First-principles data

Q: What does ωB97M-V/C-PCM//B3LYP-D4 give for the aqueous oxidation of the Ge-H bond of GeH2(GeH3)-H (a cluster model of germanium) by peracetic acid with HF (3 further explicit waters, etchant at 1 mol/L, its parts already together, one-step oxidation) (remark: this method missed its lab check)?
A: The Gibbs energy of the reactant complex relative to the separated reactants (25 °C) is 33.0 kJ/mol and the Gibbs energy of the product complex relative to the separated reactants (25 °C) is -349.6 kJ/mol.

Q: What does r2SCAN meta-GGA give for an interstitial fluorine atom in zinc-blende aluminum phosphide (F-43m, cubic) (charge -1)?
A: The distance from F to Al (the 2 nearest Al) is 2.01 Å, the distance from F to Al (the 3rd to 4th nearest Al) is 2.42 Å, the distance from F to P (the nearest P) is 2.74 Å, the distance from F to P (the 2nd to 5th nearest P) is 2.83 Å and the distance from F to P (the 6th nearest P) is 2.95 Å.

Q: What does r2SCAN meta-GGA give for oxygen vacancy near the a-Y2O3/a-SiO2 interface (0.7 Å into the amorphous Y2O3 from interface 1, at a site bonded to 1 Si + 3 Y) (remark: one site in one model; a nearby site is lower; a lower state of another sort isn't counted; a lower structure may be missing; the same calculation in HSE06 missed its lab check)?
A: The effective correlation energy U (charge +1) is 0.49 eV.

Task: estimate the RPBE//rev-vdW-DF2 result for the reaction 5/2 W(s) + CH3CH2I(g) → 1/2 WI2(s) + 2 WC(s) + 5/2 H2(g) (remark: not checked against measurements).
Answer: electronic reaction energy 0.36 eV, reaction free energy with each gas at 1 bar (200 °C) -0.67 eV, reaction free energy with each gas at 1 bar (300 °C) -0.79 eV and reaction free energy with each gas at 1 bar (400 °C) -0.90 eV

Q: What does r2SCAN with HSE06 band edges + a polaron self-interaction correction give for barium at the zirconium position in ordered Hf0.5Zr0.5O2 (P-1, triclinic) (an ordered alloy, in the growth that favours it most, with chemical potentials relative to the elements of -5.74 eV for Ba and -9.04 eV for Zr) (remark: not converged with the cell's size; not checked against measurements)?
A: The formation energy with Fermi level at valence band top (charge -1) is 7.00 eV.

Q: What does r2SCAN meta-GGA give for hexagonal WC (tungsten carbide) (P-6m2, hexagonal) (WC-type structure, in compression along [2-1-10], other stresses relaxed) (remark: the structure may change to another form before the highest stress; past the first instability in r2SCAN)?
A: The strain energy (at 22% compressive strain) is 1740.0 meV/atom, the strain energy (at 23% compressive strain) is 1903.9 meV/atom, the strain energy (at 24% compressive strain) is 2073.8 meV/atom, the strain energy (at 26% compressive strain) is 2445.4 meV/atom, the strain energy (at 28% compressive strain) is 2871.1 meV/atom and the strain energy (at 30% compressive strain) is 3374.3 meV/atom.

Task: estimate the HSE06 hybrid DFT result for Mn on Ga's site next to interstitial F in wurtzite GaN (P63mc) (charge +1, spin 1, about Cs symmetry, nucleus: Ga with 4 N at 1.93 to 2.02 Å, 3.23 Å from the atom with the most spin) (remark: may be spin-contaminated).
Answer: quadrupole coupling eQVzz/h of ⁶⁹Ga 20.5 MHz, field-gradient asymmetry η 0.02, net spin on the atom (in its Voronoi cell) 0.008 electrons, net s spin on the atom (in its PAW sphere) 0.003 electrons and net p spin on the atom (in its PAW sphere) 0.006 electrons

Q: What does HSE06 (partly with r2SCAN force constants) + T-matrix and Boltzmann transport give for bromine at the oxygen position in wurtzite zinc oxide (charge +1, no free-carrier scattering, 1e20 defects/cm³, averaged over directions) (remark: the same calculation in r2SCAN missed its lab check on dopants that give free carriers; the defect's scattering is probably a little low)?
A: The lattice thermal conductivity at 300 K (free paths limited by boundaries to 20 nm) is 8.75 W/(m K), the lattice thermal conductivity at 300 K (free paths limited by boundaries to 100 nm) is 15.1 W/(m K) and the lattice thermal conductivity at 300 K (free paths limited by boundaries to 1000 nm) is 23.4 W/(m K).

Task: estimate the r2SCAN meta-GGA result for an O atom (bonded to 2 Ga and 2 Zn; to 2 Ga and 1 Zn without the defect; 2.60 Å from the defect) at an O vacancy holding one H (charge -1; as H on metal; the missing O was bonded to 2 Ga and 1 Zn; nearest metals Ga at 1.4 Å, Zn at 1.8 Å, Ga at 2.2 Å, Ga at 3.1 Å and Ga at 3.2 Å) in amorphous Ga-Zn oxide (Ga:Zn = 2:1) (remark: not checked against measurements; a learned potential made the glass; metals trap two of the electrons; without the cell's charged background, about 0.2 eV higher per unit of positive charge; with the core hole its sign may differ).
Answer: initial-state O 1s binding-energy shift (relative to its element's mean in the defect-free film) 0.66 eV and initial-state O 1s binding-energy shift (relative to the same atom without the defect) 0.53 eV

Q: What does r2SCAN+rVV10 give for the Mo(110)/double-layer graphene coincidence interface containing C (most stable interstitial site, one solute atom per 1.12 nm², matched at 16:22 surface cells, rotated by 6.2°, graphene strained by -0.1% and -2.6%) (remark: not checked against measurements; an idealized interface, with no sites tried inside the graphene)?
A: The segregation energy from an interstitial site in bulk Mo (negative if bound) is -1.84 eV.

Q: What does optB88-vdW//rev-vdW-DF2 give for the carbon-depositing step CC(O)O* → CO2* + C* on the (100) face of iridium (remark: not checked against measurements)?
A: The reaction energy (each species adsorbed separately) is -0.42 eV.

Task: estimate the HSE06 hybrid DFT result for rhenium at the germanium position in cristobalite-like germanium diselenide (I-42d, tetragonal) (remark: spin-orbit coupling matters here, and is left out; less sure for a partly filled d or f shell; the host's gap may be too narrow).
Answer: transition level above valence band (+1/0) 0.86 eV and transition level below conduction band (+1/0) 1.59 eV

Task: estimate the LC-ωPBE-D3(BJ)/SMD//B3LYP-D4 result for aqueous ClO⁻ oxidation of the corner SiH-Si bond on an H-terminated Si10 cage representing Si(111) (3 further explicit waters, etchant at 1 mol/L, multistep oxidation) (remark: this method missed its lab check; only the oxidant's O transfer was searched, and its Cl transfer may be much faster).
Answer: Gibbs energy barrier at 25 °C (largest rise from the reactants or any minimum reached first) 89.7 kJ/mol and log10 of the Eyring rate per bond in s⁻¹ (25 °C, 1 mol/L of etchant) -2.9

Q: What does LAK with a full core hole on r2SCAN geometries give for an O atom (neighbours Ga at 1.83 Å (which has 4 O), Ga at 1.86 Å (4 O), Zn at 1.99 Å (4 O)) in amorphous In-Ga-Zn oxide (In:Ga:Zn = 1:3:2) (defect-free, quenched sample 8, 1 eV broadening, energy scale calibrated to ZnO's measured peak) (remark: such values missed their lab check; a learned potential made the glass)?
A: The onset of the O K-edge absorption (where the cross-section reaches 0.25 Mb) is 532.51 eV, the centroid of the O K-edge absorption (over 528 to 548 eV) is 538.83 eV, the peak energy of the O K-edge absorption (1st of 3 peaks) is 534.6 eV, the peak energy of the O K-edge absorption (2nd of 3 peaks) is 537.3 eV and the peak energy of the O K-edge absorption (3rd of 3 peaks) is 544.6 eV.

Q: What does r2SCAN meta-GGA give for a V_O–N complex near the Ge(001)/GeO2 interface (0.4 Å into the amorphous GeO2 from interface 1) (remark: one site in one model; one charge is only metastable; the same calculation in HSE06 missed its lab check)?
A: The transition level above valence band of Ge (+1/0) is -0.22 eV, the transition level above valence band of Ge (+1/-1) is -0.17 eV and the transition level above valence band of Ge (0/-1) is -0.11 eV.

Task: estimate the r2SCAN+rVV10 result for a surface Zr atom (bonded to 6 O; 1.2 Å below the adsorbate-free surface's top heavy atom) beside the adsorbed product of the step O-H* + (O)2Zr(C5H5)(NMe2)* → (O)3Zr(C5H5)* + HNMe2 (earlier: ZrCp(NMe2)3 binds at O-H and loses NMe2 as HNMe2, then the grafted group loses NMe2 as HNMe2 to another O-H) on ZrO2(-111) (monoclinic, hydroxylated, bridging OH at 4.5 nm⁻²) (coverage 0.75 per nm²) (remark: the product may have lower forms).
Answer: shortest bond length Zr-O 2.03 Å and longest bond length Zr-O 2.32 Å

Task: estimate the rev-vdW-DF2 result for SiH3SiHSiH3 adsorbed on the Si-terminated Mo3Si(110) surface pre-covered by 5.9 I nm⁻² (1.35 nm² cell) (remark: an adsorbate has partly split).
Answer: net Bader charge on the adsorbate -0.29 e, work function change on adsorption 0.10 eV and highest harmonic wavenumber of the adsorbate 2194 cm-1

Task: estimate the ωB97M-V//ωB97X-D3(BJ) result for the encounter complex in the gas-phase protolytic reaction of InF3 with H2O2 yielding In(OOH)F2 and HF (singlet) (remark: not checked against measurements).
Answer: enthalpy at 298 K relative to the separated reactants -96.6 kJ/mol

Q: What does optB88-vdW on rev-vdW-DF2 geometries give for an ordered monolayer of the thiol C7H8S (R-SH → RS* + H*, R = benzyl, H* on a surface anion) on bare monoclinic HfO2(001) substrate (remark: this kind of calculation missed its lab check; at one density or more, includes a rearrangement of the surface)?
A: The packing density with the lowest energy per molecule (out of 2.53 and 3.79) is 2.53 molecules/nm².

Q: What does HISS + transition-state theory with a kT/h prefactor give for an O-vacancy defect near the Al2O3–4H-SiC(0001) interface (3.4 Å into the amorphous Al2O3 from interface 1, the Si face, (0001), of 4H-SiC against Al2O3, total charge +1, reaction: H in the O vacancy → the vacancy + H on a nearby anion) (remark: one path at one site in one model; may include a change elsewhere in the stack; more than one step, with one saddle converged; not checked against measurements)?
A: The log10 of the zero-point-corrected forward rate per second (at 125 °C) is -24.6 and the log10 of the zero-point-corrected forward rate per second (at 400 °C) is -9.1.

Q: What does r2SCAN+rVV10 give for layered hexagonal (held flat) GaN with As on 4.17% of the anion sites (stress-free, Ga48N46As2 cell)?
A: The mean Bader charge of Ga is 1.66 e, the mean Bader charge of N is -1.69 e and the mean Bader charge of As is -1.04 e.

Task: estimate the r2SCAN meta-GGA result for an In atom (bonded to 5 O; 3.62 Å from the defect) at an O vacancy holding one H (charge +1; as H on metal; the missing O was bonded to 1 In, 1 Ga and 1 Zn; nearest metals Ga at 1.9 Å, In at 2.1 Å, Zn at 2.2 Å, Ga at 3.5 Å and Zn at 3.6 Å) in amorphous In-Ga-Zn oxide (In:Ga:Zn = 1:4:1) (remark: not checked against measurements; a learned potential made the glass; without the cell's charged background, about 0.2 eV higher per unit of positive charge; with the core hole its sign may differ).
Answer: initial-state In 1s binding-energy shift (relative to its element's mean in the defect-free film) 0.26 eV and initial-state In 1s binding-energy shift (relative to the same atom without the defect) 0.08 eV

Task: estimate the LAK with a full core hole on r2SCAN geometries result for an O atom (neighbours Ga at 1.85 Å (which has 4 O), Zn at 1.93 Å (5 O), Zn at 1.93 Å (4 O)) in amorphous indium gallium zinc oxide with an atomic ratio of In:Ga:Zn = 1:1:4 (defect-free, quenched sample 5, 1 eV broadening, energy scale calibrated to ZnO's measured peak) (remark: not checked against measurements; a learned potential made the glass).
Answer: peak cross-section of the O K-edge absorption (1st of 3 peaks) 1.09 Mb, peak cross-section of the O K-edge absorption (2nd of 3 peaks) 0.50 Mb and peak cross-section of the O K-edge absorption (3rd of 3 peaks) 0.37 Mb

Task: estimate the rev-vdW-DF2 result for the elementary step SiH2Cl2* → SiHCl2* + H* on the F-precovered (10.1 per nm²) Si-terminated RhSi(011) surface of MnP type, axes b < a < c (1.58 nm² cell) (remark: this method missed its lab check on clean surfaces' barriers; the surface itself rearranges; the layer rearranges into a lower form than its reference; the layer has a lower arrangement that the search missed; counts from the reactant's rearranged layer; may include a further rebuilding of the surface).
Answer: activation barrier from the adsorbed reactant 0.11 eV

Q: What does RPBE give for Pd diffusion along the Σ11 (113)[1-10] symmetric tilt grain boundary in fcc Rh (remark: the same calculation in r2SCAN missed its lab check)?
A: The energy of the substitutional Pd above the most stable state of Pd there is 0.00 eV and the energy of the pair of substitutional Pd and a vacancy on Rh sites above the most stable state of Pd there is 1.31 eV.

Q: What does ωB97M-V//ωB97X-D3(BJ) give for the gas-phase insertion MoO2Cl2 + GeH2 → MoO2(GeH2Cl)Cl?
A: The Eckart tunneling factor at the highest transition state (100 °C) is 1, the Eckart tunneling factor at the highest transition state (200 °C) is 1, the Eckart tunneling factor at the highest transition state (300 °C) is 1 and the Eckart tunneling factor at the highest transition state (400 °C) is 1.

Q: What does HISS give for interstitial H near the interface of HfO2/SiO2 on Si(110) (6.5 Å into the Si from interface 1, the upper (110) face of Si against SiO2, bonded to 2 Si at charge +1, bonded to 1 Si at charge -1) (remark: one site in one model; the same calculation in HSE06 missed its lab check)?
A: The effective correlation energy U (charge 0) is -0.37 eV.

Task: estimate the RPBE//rev-vdW-DF2 result for the surface reaction H2O2(ads) + O(ads) → OOH(ads) + OH(ads) on Mo(110) bearing 10.7 preadsorbed O per nm² (1.12 nm² cell) (remark: the layer has a lower arrangement that the search missed; the layer rearranges into a higher form than its reference, and a lower one may exist; only an estimate, as no saddle converged; the clean surface's value is doubtful).
Answer: energy of the transition state less that on the clean surface, both relative to the gas 1.21 eV

Task: estimate the PBEsol on r2SCAN geometries result for an Ir atom added to borophosphosilicate glass (3 B : 2 P : 14 Si) (charge 0, mean over cells' lowest sites) (remark: not checked against measurements; the glass is a bond-switching model).
Answer: solution energy (against bulk Ir) 4.63 eV and solution energy (against a free Ir atom) -3.74 eV

Task: estimate the harmonic transition-state theory on RPBE//rev-vdW-DF2 result for the surface reaction HCO_ads → CH_ads + O_ads on HfN(100), Hf/N termination.
Answer: log10 of the forward rate constant in s⁻¹ (200 °C) -2.1, log10 of the forward rate constant in s⁻¹ (300 °C) 0.5, log10 of the forward rate constant in s⁻¹ (400 °C) 2.3 and log10 of the backward rate constant in s⁻¹ (300 °C, per site at unit coverages) -0.4

Q: What does r2SCAN meta-GGA give for polar orthorhombic (Pca21) ZrO2 with La on 6.25% of the cation sites and W on 3.12% of the cation sites (stress-free, one quasi-random Zr29La2WO64 cell, lowest unconstrained path found for polarization reversal in 32 formula units) (remark: not checked against measurements)?
A: The switching barrier is 11.4 meV per formula unit.

Task: estimate the LAK on r2SCAN geometries result for an O atom (bonded to 2 Ga and 2 Zn; 3.45 Å from the defect) at an O vacancy (charge 0; the missing O was bonded to 1 In, 1 Ga and 1 Zn; nearest metals Ga at 1.7 Å, Zn at 1.8 Å, Zn at 2.6 Å, In at 2.9 Å and Ga at 3.7 Å) in amorphous In-Ga-Zn oxide (In:Ga:Zn = 2:1:2) (remark: such values missed their lab check; a learned potential made the glass).
Answer: quadrupole coupling C_Q of ¹⁷O -2.32 MHz